Simulation summary

Formula & Space group & Method & Remark & Result \\
\hline
Sr-Ni-Ga compound SrNiGa₂ & Cmcm & r²SCAN & - & C11 141 GPa; C12 32.4 GPa; C13 52.4 GPa; C22 84.2 GPa; C23 35.4 GPa; C33 119 GPa \\
θ-Fe4Al13 & C2/m & r²SCAN & - & C11 257 GPa; C12 82.4 GPa; C13 70.1 GPa; C22 233 GPa; C23 38.1 GPa; C33 277 GPa \\
C₁₈H₄₈Ge₄Si & R3 & r2SCAN+rVV10 & - & C11 17.0 GPa; C12 6.7 GPa; C13 5.2 GPa; C33 23.3 GPa; C44 5.0 GPa; C14 1.1 GPa \\
Rh-Cu compound RhCu₅ & R32 & r²SCAN & - & C11 264 GPa; C12 158 GPa; C13 114 GPa; C33 300 GPa; C44 43.5 GPa; C14 -3.3 GPa \\
Sc-Cu-Au compound ScCuAu₂ & Pmmn & r²SCAN & - & C11 204 GPa; C12 96.9 GPa; C13 97.7 GPa; C22 150 GPa; C23 119 GPa; C33 203 GPa \\
La-Y-Sc compound La₂Y₅Sc₂ & P-1 & r²SCAN & - & C45 -7.9 GPa; C46 5.7 GPa; C56 -1.9 GPa \\
ThCr2Si2-type TbIr₂Si₂ & - & r²SCAN & - & C11 337 GPa; C12 149 GPa; C13 105 GPa; C33 314 GPa; C44 111 GPa; C66 157 GPa \\
Y-Ni-Ag compound Y₂NiAg₃ & Pmm2 & r²SCAN & elastically unstable & C11 84.1 GPa; C12 49.5 GPa; C13 49.2 GPa; C22 116 GPa; C23 98.7 GPa; C33 120 GPa \\